Task: estimate the PET-MAD-S 1.6 (machine-learned potential) result for CsNaF2 (space group P4/mmm, tetragonal).
Answer: lowest optical phonon at the zone centre (negative if imaginary) -166.7 cm⁻¹

Q: What does GGA-PBEsol give for Mg2SO (space group P4/mmm, tetragonal) ((001) biaxial strain, ε∥ = +1%, ε⊥ = 0)?
A: The lowest optical phonon at the zone centre (negative if imaginary) is -196.3 cm⁻¹ and the mean electronic relative permittivity is 4.589.

Q: What does GGA-PBEsol give for HfSnGe2O8 (space group Cmm2, orthorhombic) (+1.5% (001) biaxial strain)?
A: The lowest optical phonon at the zone centre (negative if imaginary) is 101.5 cm⁻¹, the mean electronic relative permittivity is 4.660 and the long-wavelength refractive index (mean over directions) is 2.159.

Q: What does EAM (force field) give for WMo3 (space group Pmma, orthorhombic)?
A: The lowest optical phonon at the zone centre (negative if imaginary) is 105.0 cm⁻¹.

Task: estimate the GGA-PBE result for Ga4SbAs3 (space group P-43m, cubic) (at the lattice parameters of In4SbAs3) (remark: doubtful).
Answer: lowest optical phonon at the zone centre (negative if imaginary) 71.87 cm⁻¹

Task: estimate the GGA-PBE result for A-type La2O3 (ε_[0001] = -1%, uniaxial).
Answer: lowest optical phonon at the zone centre (negative if imaginary) 99.10 cm⁻¹, mean electronic relative permittivity 4.770, long-wavelength refractive index (mean over directions) 2.184 and birefringence (extraordinary less ordinary index) -0.021
In experiments on unstrained La2O3 (P-3m1), the electronic permittivity is 4 (refractive index squared) and the refractive index is 2.

Q: What does LDA give for ferroelectric LiNbO3 ((0001) biaxial strain, ε∥ = +3%, ε⊥ = 0)?
A: The lowest optical phonon at the zone centre (negative if imaginary) is 135.7 cm⁻¹.

Task: estimate the GGA-PBE result for ScCu2PS2 (space group I4/mmm, tetragonal).
Answer: lowest optical phonon at the zone centre (negative if imaginary) 41.54 cm⁻¹